At the SevenNet-l3i5 (machine-learned potential) level, Ga2AlN3 (Imm2, #44) shows a Hill shear modulus of 97.32 GPa and a Young's modulus (Voigt–Reuss–Hill average) of 246.8 GPa.